Simulation summary

With r²SCAN, we obtain for a Zn atom (neighbours O at 1.90, 1.91 and 1.98 Å; H at 1.70 Å; nearest metal Ga at 2.94 Å; 1.7 Å from the defect) at an O vacancy holding one H (charge -1; as H on metal; the missing O was bonded to 1 In, 1 Ga and 1 Zn; nearest metals Zn at 2.0 Å, In at 2.1 Å, Ga at 2.2 Å, Ga at 2.6 Å and Ga at 2.9 Å) in InGaZnO4 (amorphous) (remark: such values missed their lab check; a learned potential made the glass; it may ionize in a larger cell; metals trap two of the electrons, and in HSE06 such forms are almost never as stable as charge +1; the sign means little, as η is near 1) a C_Q(⁶⁷Zn) of 15.7 MHz and a quadrupolar asymmetry parameter ηQ of 0.93.
With ωB97X-D3(BJ), we obtain for gaseous Ta(NtBu)(NH2)2⁺ (singlet, cation of: diamido(tert-butylimido)tantalum) a center-to-ligand d_min(Ta–N) of 1.725 angstrom, a center-to-ligand d_max(Ta–N) of 1.947 angstrom, a smallest angle between two Ta–N bonds at the same Ta atom of 104 degrees and a ∠(N–Ta–N)_max of 112 degrees.
With LAK, we obtain for Hf2Ge (I4/mcm) (r2SCAN structure) a product of bulk resistivity and electron mean free path for current along a, with constant mean free path of 30.7 ×10⁻¹⁶ Ω m², a ρ₀λ product along c (constant mean free path approximation) of 11.4 ×10⁻¹⁶ Ω m² and a resistivity times electron mean free path (same λ for all states, from the directional mean of the conductivity) of 19.6 ×10⁻¹⁶ Ω m².
Calculations on one adsorbed Ir atom at an A-type step (square microfacet) of Ir(111) with an alternating Ir–Ru step edge with transition-state theory on RPBE with PBEsol's prefactor (remark: the same calculation in r2SCAN+rVV10 missed its lab check on barriers; the added element's arrangement is assumed) yield a Γ_hop per path on the terrace at 25 °C of 13000 s⁻¹, a Γ_hop per path on the terrace at 100 °C of 630000 s⁻¹, a Γ_hop per path on the terrace at 250 °C of 5.2e+07 s⁻¹ and a Γ_hop per path on the terrace at 400 °C of 5.9e+08 s⁻¹.
With r²SCAN, we obtain for interstitial hydrogen in amorphous indium zinc oxide (In:Zn = 1:2) (mean of the values at the individual sites) (remark: a learned potential made the glass; not checked against measurements) a smallest single-jump barrier for the proton to move to another O, charge +1 of 0.80 eV.
Calculations on gaseous Mg(OAc)2⁺ (doublet, rearranged, cation of: bis(acetato)magnesium) with ωB97X-D3(BJ) yield a q_Hirshfeld(Mg) of 0.86 e and a Hirshfeld Nα − Nβ for the Mg atom of 0.00.
Calculations on a recoiling Si atom in Si (Fd-3m) (bonded to 4 Si, 144-atom cell at 0 K, kicked along [-0.33 -0.95 -1], 49° from pointing at a bonded neighbour, on a line that passes 0.9 Å from the Si atom 3.7 Å ahead) with r2SCAN molecular dynamics (remark: not checked against measurements; may be too low, as the damage wasn't relaxed) yield an Ed (any lasting lattice damage) of 11.4 eV and an Ed (Frenkel defect, not necessarily of the primary knock-on atom) of 11.4 eV.
With r2SCAN+rVV10, we obtain for bis(ethylbenzene)molybdenum adsorbed on amorphous Al2O3 with 7.2 OH per nm² (2.22 nm² cell) (remark: one patch of a glass that a learned potential made; the slab has a lower form) an adsorption-induced dipole moment per cell, positive if its positive end points away from the surface of 0.09 e Å, a zero-point energy correction to the adsorption energy of 0.03 eV and an entropy of adsorption in the harmonic approximation at 250 °C and 1 bar of -197 J/(mol K).
Calculations on the formation of RhH(CH3)Cl(CO) from RhCl(CO) and CH4 by gas-phase oxidative addition with PW6B95-D3(BJ)//ωB97X-D3(BJ) (remark: the same calculation in ωB97M-V missed its lab check on activation energies) yield an enthalpy of the singlet transition state relative to the separated reactants at 298 K of 7.0 kJ mol⁻¹.
With RPBE on rescaled r2SCAN geometries (VASP), we obtain for O interstitial at the (111) ISF in cubic silver (#225) (referenced to its energetically preferred bulk position) (remark: not checked against measurements) a relative energy of the site adjacent to 6 silver atoms at a distance of 0.0 Å from the middle of the fault of -0.142 eV.
Calculations on B2* on Si-terminated IrSi(011) (setting with b < a < c) with rev-vdW-DF2 yield a shortest B-Ir distance (adsorbate B, surface Ir) of 2.04 angstrom, a shortest B-Si distance (adsorbate B, surface Si) of 2.22 angstrom and an internal B-B bond length of the adsorbate of 1.68 angstrom.
With r2SCAN-D4//ωB97X-D3(BJ), we obtain for the gas-phase dissociation Mo(NtBu)2H → Mo(NtBu)H + NtBu (remark: not checked against measurements; the double hybrid and the other functionals disagree) a dissociation energy at 0 K of 4.76 eV.
Calculations on a free-standing (101) film of 5 cation layers cut from tetragonal (P42/nmc) Hf0.5Zr0.5O2 (indexed on a 3.6 × 3.6 × 5.2 Å cell, Hf and Zr in alternate planes, at -3% biaxial strain, bare) with r2SCAN+rVV10 (remark: not checked against measurements; the k-mesh can miss a band edge) yield an ionization energy at the positive polar face of 6.90 eV, an ionisation energy I of the surface with negative bound charge of 7.45 eV, an electron affinity of the positive polar surface of 2.67 eV, an E_vac − E_CBM at the negative polar face of 3.23 eV and a calculated bandgap energy (counting any surface states) of 4.22 eV.
Calculations on an In atom (bonded to 6 O at 2.11 to 2.35 Å) in amorphous multicomponent oxide with In, Ga and Zn cations in a mole ratio of 2:2:1 (defect-free, melt-quenched sample 3) with r2SCAN with semicore states (remark: such values missed their lab check, which had only other elements; a learned potential made the glass) yield a quadrupole coupling constant C_Q of ¹¹⁵In of 191 MHz.
Calculations on electron-impact dissociative attachment of W(O)H gas forming WH and O⁻ with r2SCAN-D4//ωB97X-D3(BJ) (remark: not checked against measurements) yield a thermodynamic threshold (T = 0 K) of 5.73 eV.
Calculations on grain-boundary O in fcc Cu (Σ19 symmetric tilt, (331) plane, [1-10] axis) (A = 1.11 nm² per solute) with r²SCAN (remark: only its sign was checked against measurements) yield a change in Griffith work of interfacial separation per solute atom (Rice-Wang, negative if embrittling), solute at the energetically preferred site on either fracture surface of -1.11 eV and a change in work of separation per unit area (solute at its most stable site on either fracture surface) of -0.16 J m-2.